Calculated properties

We ran HSE06 on Ti_{C} in 4H-silicon carbide (space group P63mc) (4H polytype, hexagonal (h) C site, charge +1, 1 unpaired electron, Ti relaxed off the site, like an interstitial beside a vacancy) (remark: from a small supercell, whose images affect the defect strongly) and found that its distance from Ti to Si (the nearest Si among the neighbors of Ti and of its starting site) is 2.18 Å, its stretching force constant between Ti and Si (the nearest Si among the neighbors of Ti and of its starting site) is 17.4 eV/Å², its distance from Ti to C (the 2 nearest C among the neighbors of Ti and of its starting site) is 2.19 Å, its stretching force constant between Ti and C (the 2 nearest C among the neighbors of Ti and of its starting site) is 7.5 eV/Å², its distance from Ti to Si (the 2nd to 3rd nearest Si among the neighbors of Ti and of its starting site) is 2.29 Å and its stretching force constant between Ti and Si (the 2nd to 3rd nearest Si among the neighbors of Ti and of its starting site) is 13.1 eV/Å².